DFT results

compound	case	method	remark	binding energy referenced to interstitial hydrogen 6.3 Å inside the germanium (positive when bound, Fermi level at the germanium valence band edge) [eV]	binding energy with respect to the hydrogen interstitial 6.3 Å deep in the germanium (positive when bound) for a Fermi level in the middle of the germanium band gap [eV]	binding energy E<sub>b</sub> vs. H_i located 6.3 Å into the Ge (E<sub>F</sub> at the Ge CBM, positive = bound) [eV]
threefold-coordinated Ge site (two Ge neighbors, one O neighbor) with H added to its dangling bond near the GeO<sub>2</sub>/Ge(001) boundary	located in Ge, interface 1 at a distance of 0.8 Å	HSE06	one site in one model; a lower structure may be missing; not checked against measurements	1.95	2.20	1.53